{"formula": "gas-phase dissociation InMe2(hfac) → InMe(hfac) + CH3", "case": "hfac: hexafluoroacetylacetonato", "xc": "ωB97M-V//ωB97X-D3(BJ)", "remark": "not checked against measurements", "bond dissociation energy at 0 K [eV]": 2.86}
{"formula": "reaction SiCl3(NH3)(g) → SiCl2(NH3)(g) + Cl(g)", "xc": "B2GP-PLYP-D3(BJ)//ωB97X-D3(BJ)", "remark": "not checked against measurements", "bond dissociation energy at 0 K [eV]": 2.26}
{"formula": "reaction SiH2F(g) → SiH2(g) + F(g)", "xc": "CCSD(T)//ωB97X-D3(BJ)", "remark": "not checked against measurements", "bond dissociation energy at 0 K [eV]": 5.37}
{"formula": "gas-phase dissociation PH2(NEtMe) → PH(NEtMe) + H", "xc": "CCSD(T)//ωB97X-D3(BJ)", "remark": "not checked against measurements", "bond dissociation energy at 0 K [eV]": 3.13}
{"formula": "the gas-phase dissociation TaOI → TaO + I", "xc": "ωB97M-V//ωB97X-D3(BJ)", "remark": "not checked against measurements; includes a large, rough spin-orbit shift; a ground state's spin is unsure", "bond dissociation energy at 0 K [eV]": 2.74}
{"formula": "vapor-phase V(SH)3 splitting into neutral V(SH)2 and SH fragments", "xc": "ωB97M-V//ωB97X-D3(BJ)", "remark": "not checked against measurements", "bond dissociation energy at 0 K [eV]": 2.72}
{"formula": "gas-phase dissociation HfCp2F → HfCpF + Cp", "xc": "PBE0-D3(BJ)//ωB97X-D3(BJ)", "remark": "not checked against measurements", "bond dissociation energy at 0 K [eV]": 4.47}
{"formula": "gas-phase dissociation Hf(EtCp)(NMe2)3 → Hf(NMe2)3 + EtCp", "xc": "ωB97M-V//ωB97X-D3(BJ)", "remark": "not checked against measurements", "bond dissociation energy at 0 K [eV]": 4.45}